compound	space group	case	functional	result
HfTa3C2	C2/m	-	GGA-PBEsol	atomic volume 14.1 Å3/atom
Ag2Sn5	No. 12	-	r²SCAN	enthalpy of formation 0.19 eV/atom
MnNi3Ga2	No. 164	↑↑↓ spin order	AM05	D(E) averaged from about 0.4 eV below to about 0.4 eV above EF 0.627 states/eV per atom; spin polarization near the Fermi level -9.48 %; largest atomic spin magnetic moment 3.259 μ_B
Pb2HgSnS4	No. 25	-	r²SCAN	density 7.248 g cm⁻³; mean NN distance 2.846 Å; lattice constant a 4.092 Å; lattice parameter b 5.877 Å; lattice parameter c 8.211 Å; ⟨dNN⟩ (Hg site, 6-fold coordination) 2.853 Å
V2NbIr3	No. 123	-	GGA-PBEsol	lattice constant a 2.766 Å; lattice parameter c 11.08 Å; density 15.11 g cm⁻³; mean NN distance 2.638 Å
ErZrBi	No. 129	external pressure of 1.5 GPa	HSE	spin polarization near the Fermi level -78.13 %; largest atomic spin magnetic moment 2.264 μ_B
Pd10InHgSe2	I4/mmm	+2% biaxial strain in the (001) plane	PET-MAD-S 1.6 (machine-learned potential)	atomic volume 16.8 Å3/atom
Y2Co4Si3P	No. 99	ferromagnetic configuration	HSE	computed electronic band gap 0.00 eV
Pb2TiO4	No. 139	-	GGA-PBEsol	atomic volume 13.8 Å3/atom
Sr3LaAg4	No. 166	-	PET-OMAD-S (machine-learned potential)	atomic volume 27.9 Å3/atom
magnesium metagermanate (MgGeO3)	No. 11	external pressure of 1 GPa	HSE06+D3	longest O bond length in the first coordination shell 1.774 Å; volumetric strain -2.126 %
NiAs-type IrSn	No. 194	biaxial ε∥ = +0.75%, (11-20) plane	LDA (VWN)	D(E) averaged from about 0.2 eV below to about 0.2 eV above EF 0.397 states/eV per atom; mean magnitude of the group velocity on the Fermi surface 7.660 10⁵ m/s